Formula & Space group & Functional & Mixing enthalpy with respect to P$\bar{4}$3m ZrRuFeSn and P$\bar{4}$3m ZrOsFeSn [meV/atom] \\
\hline
Zr$_2$RuOsFe$_2$Sn$_2$ & P$\bar{4}$2m & HISS & -4.810 \\